Simulation summary

Task: estimate the PET-OMat-S (machine-learned potential) result for In3GaSb4 [P-4m2].
Answer: Voigt–Reuss–Hill shear modulus 18.83 GPa, E_Hill 48.55 GPa, elastic constant C11 66.91 GPa, elastic constant C12 17.36 GPa, elastic constant C13 30.28 GPa and elastic constant C33 55.60 GPa

Q: What does MACE-MPA-0 (machine-learned potential) give for Sc4GeSe2P [P2/m]?
A: The Voigt–Reuss–Hill shear modulus is 55.00 GPa, the E_Hill is 131.4 GPa, the Voigt-Reuss-Hill Poisson ratio ν_VRH is 0.195, the vL (polycrystal) is 5.660 km s⁻¹, the transverse acoustic velocity vT in polycrystalline form is 3.486 km s⁻¹ and the θD from the mean sound velocity is 420.2 K.

Task: estimate the EAM (force field) result for WCo3Al2 [P4/mmm] (remark: doubtful: it relaxed to a cell whose proportions differ from the given one's by over 8%).
Answer: Voigt–Reuss–Hill shear modulus 39.15 GPa, E_Hill 106.1 GPa, elastic constant C11 199.7 GPa, elastic constant C12 79.70 GPa, elastic constant C13 116.5 GPa and elastic constant C33 116.7 GPa

Task: estimate the GGA-PBEsol result for Ca2MgNAs [P4/mmm].
Answer: Voigt–Reuss–Hill shear modulus 60.15 GPa, E_Hill 141.3 GPa, elastic constant C11 157.8 GPa, elastic constant C12 17.80 GPa, elastic constant C13 34.52 GPa and elastic constant C33 163.0 GPa